non-crystalline Ga-Zn oxide of metal composition Ga:Zn = 1:1, Zn atom (neighbours O at 1.93, 1.94, 1.96 and 2.33 Å; nearest metal Zn at 2.89 Å; 2.58 Å from the defect) at interstitial H (charge +1; as a hydroxyl; nearest metals Ga at 2.4 Å, Ga at 2.6 Å, Zn at 2.6 Å, Zn at 2.6 Å and Zn at 2.6 Å) by r²SCAN (remark: such values missed their lab check; a learned potential made the glass; includes a lasting rearrangement of the glass) → zinc-67 quadrupolar coupling C_Q 40.0 MHz, asymmetry parameter of the nuclear quadrupole interaction 0.33
methylated a-SiO₂ (SiOCH model) with 2.8 Si-CH₃ and 1.4 OH per nm², reaction O-H* + BuCCH → O-(BuCCH·H)* (BuCCH = 1-hexyne), A = 1.45 nm², P = 10 Pa by transition-state theory on HSE06-D3(BJ)//r2SCAN+rVV10 (remark: r2SCAN+rVV10 missed its lab check on sticking probabilities; one patch of a glass that a learned potential made; the slab may have a lower form) → E_a(from adsorbed state, 250 °C) in the Arrhenius rate law 2.07 eV, log10(k/s⁻¹) from the adsorbed state at 250 °C -7.9, log10(k_rev/s⁻¹) at 250 °C -15.9, log10 of the reactive sticking coefficient at 250 °C -17.8
gas-phase reaction PtCl₂(CO)⁻ → PtCl(CO) + Cl⁻ by ωB97M-V//ωB97X-D3(BJ) (remark: not checked against measurements) → energy change on dissociation at 0 K 1.99 eV
the reaction CF2* → CF* + F* on Cu(111) by optB88-vdW//rev-vdW-DF2 (remark: not checked against measurements) → reaction energy at infinite separation of the adsorbed species -0.33 eV
SiO2 on 4H-SiC(11-20), O atom (bonded to 3 Si at 1.81 to 1.85 Å; 4.5 Å from the defect's centre; 0.5 Å into the amorphous SiO2 from the interface) at an O vacancy (charge +1; spin moment 1 μB; 0.6 Å into the amorphous SiO2 from the interface) in a stack by r2SCAN ΔSCF on HSE06 geometries (remark: atoms' shifts narrowly missed their lab check; one small model of the interface; the mean of any spin-split line) → XPS binding-energy shift of O 1s from the same atom's defect-free value 2.16 eV
clean (110) facet of W, reaction [C4H3N]H* + Hf(NMe2)4 → [C4H3N]Hf(NMe2)3* + HNMe2 (Hf(NMe2)4 = tetrakis(dimethylamido)hafnium) at a full inhibitor layer of pyrrole (bound by pyrrole → C4H4N* + ½ H2; 4.7 per nm²), less one molecule per cell,, A = 1.48 nm², P = 10 Pa by transition-state theory on optB88-vdW//r2SCAN+rVV10 (remark: not checked against measurements; with estimated vibrations) → lg(r_net / s⁻¹) per site, competing pathways excluded, T = 150 °C 3.9, lg(r_net / s⁻¹) per site, competing pathways excluded, T = 250 °C 2.2, lg(r_net / s⁻¹) per site, competing pathways excluded, T = 350 °C 0.8
hydroxylated α-Al2O3(0001), with 15.3 bridging OH per nm², C atom (bonded to 2 H, C and Zn; one of 2 alike) of intact adsorbed ZnEt2, coverage 0.73 per nm² by r2SCAN on r2SCAN+rVV10 geometries → ground-state QTAIM charge of C -0.30 e, atoms-in-molecules (AIM) charge on C with the core vacancy present and its charge counted -1.13 e, Bader electrons gained by the adsorbate upon core-hole creation (overestimates the charge transfer) 0.10
Si2N2O (space group Cmc21), Fe on Si's site, charge -2, spin 2, about C1 symmetry, nucleus: Si with 1 O at 1.56 Å and 3 N at 1.74 to 1.75 Å, 3.13 Å from the atom with the most spin by DD-PBE0 on HSE06 geometries (remark: the isotropic part lacks core polarization) → isotropic part of the ²⁹Si hyperfine tensor -5.16 MHz, axial spin-dipolar term b of the ²⁹Si A-tensor (A∥ = a_iso + 2b) -0.59 MHz
reaction Ru(C6H6)* → Ru(cyclo[CCHCHCHCHCH])* + H* on Ru(10-15) by harmonic transition-state theory on RPBE//rev-vdW-DF2 (remark: the barrier may be too low, as DFT didn't follow the whole path) → 200 °C forward rate constant, log10(k/s⁻¹) 2.0, 300 °C forward rate constant, log10(k/s⁻¹) 3.9, 400 °C forward rate constant, log10(k/s⁻¹) 5.3, log10 of the backward rate constant in site⁻¹ s⁻¹ at 300 °C and unit coverages 4.9
a Ga vacancy near the interface of Al2O3 on GaN(0001), 6.1 Å into the GaN from interface 1, the Ga face, (0001), of GaN against Al2O3, at a site bonded to 4 N by HISS (remark: one site in one model; the same calculation in HSE06 missed its lab check) → effective correlation energy U_eff at charge state -1 0.48 eV
uncovered (110) face of molybdenum, C atom (in C6H18HfN3; bonded to 3 H and N; C-N 1.47 Å; one of 5 alike) of the adsorbed product of the step Hf(NMe2)4 → Hf(NMe2)3* + NMe2*, adsorbate coverage of 0.89 per nm² by RPBE ΔSCF on r2SCAN+rVV10 geometries (remark: not checked against measurements; the product may have lower forms) → C 1s core-level shift relative to C bonded to 3 H and N in gas-phase Hf(NMe2)4 (adsorbate-free surface's work function added) -0.90 eV
Σ21 (4-21)[11-2] symmetric tilt grain boundary in diamond-cubic C by r²SCAN (remark: from thin grains and few k-points, so it can be tenths of an eV off; the cell has a built-in field) → highest occupied state energy referenced to the bulk valence-band maximum -0.22 eV, lowest unoccupied level measured from the bulk CBM -0.18 eV
HF adsorbed on clean Si(100)-p(2×2) with tilted dimers, 5.1 molecules nm⁻², periodic surface cell, 1.18 nm² in area by HSE06//r2SCAN+rVV10 (remark: a rebuilt layer, which a real surface needn't reach; r2SCAN+rVV10 missed its lab check on level shifts) → shift of the vacuum level from the unmodified surface, relative to the potential deep in the slab 0.30 eV
P63mc 4H-SiC with 2.08% Ge occupancy of the C sublattice (1.0×10²¹ cm⁻³), neutral dopant in a periodic supercell, quasi-cubic site with 4 Si neighbors, undoped r2SCAN lattice parameters, 3m site symmetry, without SOC by LAK on r2SCAN geometries (remark: not checked against measurements; another form is close in energy, and other methods may prefer it) → shift of the lowest split CBM level upon doping -0.106 eV, spectral weight of the lowest level formed by splitting of the conduction band edge E_c 17 %, E(2nd-lowest split CBM level, doped) − E_CBM(undoped) -0.023 eV, CB-edge spectral weight in the 2nd-lowest split level 55 %, shift ΔE of the third-lowest CBM-derived level upon doping 0.079 eV, spectral weight of the third-lowest level into which the conduction band edge splits 15 %
gas-phase dissociative electron attachment e⁻ + SiMe3(Me-amd) → SiMe3 + Me-amd⁻, Me-amd: N,N'-dimethylacetamidinato by PBE0-D3(BJ)//ωB97X-D3(BJ) (remark: not checked against measurements) → thermochemical onset at 0 K 2.31 eV
InSb (indium(III) antimonide), fluorine at an interstitial site (Fᵢ) by DD-RSH-CAM (remark: a lower state may be missing; a charge may not be stable; a further charge may be stable; this method missed its lab check) → most positive stable charge state 1 e, lowest thermodynamically stable charge state -1 e
Pt₂Al₃ (space group P3̄m1, #164), off-center substitutional O at the Pt site by r²SCAN (remark: not checked against measurements) → defect formation energy relative to the lowest-energy O site at the Pt-rich limit where a native defect becomes spontaneous 0.03 eV, defect formation energy relative to the lowest-energy O site at the Al-rich limit where a native defect becomes spontaneous 0.00 eV, formation energy above that of the most favorable O site, for chemical potentials at the middle of their allowed range 0.00 eV
low-density a-InGaZnO₄ model with ρ = 5.24 g·cm⁻³, In atom (bonded to 5 O at 2.07 to 2.14 Å), defect-free quenched configuration #4 by r²SCAN (remark: such values missed their lab check, which had only other elements; a learned potential made the glass) → ¹¹⁵In quadrupole coupling C_Q (eQV_zz/h) 149 MHz, asymmetry parameter of the nuclear quadrupole interaction 0.28
gaseous RuO4, name: ruthenium tetroxide by r2SCAN-D4//ωB97X-D3(BJ) (remark: the double hybrid and the other functionals disagree) → vertical IE 12.46 eV
reaction Al(N(CH3)2)3* + Ti(N(CH3)2)2Cl2* → Al(N(CH3)2)3Cl* + Ti(N(CH3)2)2Cl* on Al-terminated Al3Ti(110) by harmonic transition-state theory on RPBE//rev-vdW-DF2 (remark: close to its periodic image, so may depend on the cell's size; a much lower path may exist) → log10 of the forward reaction rate per site in s⁻¹ at unit coverages and 200 °C -2.1, log10 of the forward reaction rate per site in s⁻¹ at unit coverages and 300 °C 0.7, log10 of the forward reaction rate per site in s⁻¹ at unit coverages and 400 °C 2.7, log10 of the backward rate constant in site⁻¹ s⁻¹ at 300 °C and unit coverages 2.3
IrAl (space group Pm3̄m, #221), freestanding [100]-oriented nanowire, 1.47 nm in diameter,, 38 atoms/cell, cell formula Al₁₉Ir₁₉, 300 K, I ∥ wire axis by PBEsol + non-self-consistent spin-orbit coupling on rescaled r2SCAN geometries (remark: not checked against measurements) → ballistic Landauer conductance at μ − E_F = -0.2 eV 15.1 G₀, ballistic Landauer conductance at μ − E_F = -0.1 eV 14.4 G₀, ballistic Landauer conductance at μ − E_F = +0.1 eV 15.1 G₀, ballistic Landauer conductance at μ − E_F = +0.2 eV 14.7 G₀
4H-SiC(0001), with one H on each top Si atom, after adsorbing 6.1 H per nm², removal of one surface atom as CH4(g), periodic surface cell, 0.98 nm² in area by r2SCAN+rVV10 (remark: not checked against measurements; a rebuilt layer, which a real surface needn't reach; an upper bound; on the hexagonally stacked one of this polytype's two terraces) → E_removal (easiest site found, any ligands from the surface) 3.00 eV
clean TiN(100) surface, surface Ti atom (bonded to 5 N, and to O of the adsorbate; 0.1 Å below the adsorbate-free surface's top heavy atom; one of 2 alike) beside reacted CF3COOH (split into C2F3O2 (on Ti) and H (on N)), adsorbate coverage of 0.86 per nm² by PBEsol ΔSCF on r2SCAN+rVV10 geometries (remark: its lab check passed, but had no case like this; other products may be lower) → ΔE_B(Ti 2p3/2) relative to the substrate line 0.18 eV
AlH2I adsorbed on Al/Ni-terminated NiAl(110) by detailed balance with unit sticking on r2SCAN+rVV10//rev-vdW-DF2 (remark: the same calculation in rev-vdW-DF2 missed its lab check on binding energies) → base-10 logarithm of the desorption rate constant in s⁻¹ at 200 °C -8.3, base-10 logarithm of the desorption rate constant in s⁻¹ at 300 °C -3.8, base-10 logarithm of the desorption rate constant in s⁻¹ at 400 °C -0.8